First-principles data

According to r2SCAN-D4//ωB97X-D3(BJ), the gas-phase dissociation ZrCp(OH)3 → Zr(OH)3 + Cp (remark: not checked against measurements) has a bond dissociation energy (BDE) at 0 K of 3.78 eV.
According to CCSD(T)//ωB97X-D3(BJ), the unimolecular decomposition of CH2FCH=CH2 to CH2FCHCH + H in the gas phase (parent molecule: 3-fluoropropene) (remark: not checked against measurements) has a bond dissociation energy (BDE) at 0 K of 4.74 eV.
At the CCSD(T)//ωB97X-D3(BJ) level, the gas-phase dissociation InCl2(OMe) → InCl2 + OCH3 (remark: not checked against measurements) shows a bond dissociation energy (BDE) at 0 K of 2.99 eV.
According to CCSD(T)//ωB97X-D3(BJ), NFBr → NF + Br (gas phase) (remark: not checked against measurements) has a bond dissociation energy (BDE) at 0 K of 1.41 eV.
At the r2SCAN-D4//ωB97X-D3(BJ) level, the gas-phase dissociation InMe2(SiH3) → InMe(SiH3) + CH3 (remark: not checked against measurements) shows a bond dissociation energy (BDE) at 0 K of 2.39 eV.
At the PBE0-D3(BJ)//ωB97X-D3(BJ) level, the gas-phase dissociation SnH(CF3) → SnH + CF3 (remark: not checked against measurements) shows a bond dissociation energy (BDE) at 0 K of 2.22 eV.
At the ωB97M-V//ωB97X-D3(BJ) level, the dissociation of gaseous C$_2$H$_3$Cl into CHCl and CH$_2$ (parent molecule: chloroethylene) (remark: not checked against measurements; a ground state's spin is unsure) shows a bond dissociation energy (BDE) at 0 K of 7.02 eV.
According to B2GP-PLYP-D3(BJ)//ωB97X-D3(BJ), the gas-phase dissociation RuCp(CO) → RuCp + CO (remark: not checked against measurements) has a bond dissociation energy (BDE) at 0 K of 2.48 eV.
At the CCSD(T)//ωB97X-D3(BJ) level, GeH$_2$(SiH$_3$) → GeH(SiH$_3$) + H (gas phase) (remark: not checked against measurements) shows a bond dissociation energy (BDE) at 0 K of 2.57 eV.
According to PBE0-D3(BJ)//ωB97X-D3(BJ), the gas-phase dissociation Ni(dmamp) → Ni + dmamp (dmamp: 1-dimethylamino-2-methyl-2-propoxo) (remark: not checked against measurements; the double hybrid and the other functionals disagree) has a bond dissociation energy (BDE) at 0 K of 3.41 eV.
At the B2GP-PLYP-D3(BJ)//ωB97X-D3(BJ) level, the gas-phase dissociation AlH3(NEtMe2) → AlH2(NEtMe2) + H (remark: not checked against measurements) shows a bond dissociation energy (BDE) at 0 K of 3.69 eV.
At the B2GP-PLYP-D3(BJ)//ωB97X-D3(BJ) level, the gas-phase dissociation Ir(acac)(chd) → Ir(chd) + acac (acac: acetylacetonato, chd: 1,3-cyclohexadiene) (remark: not checked against measurements) shows a bond dissociation energy (BDE) at 0 K of 5.40 eV.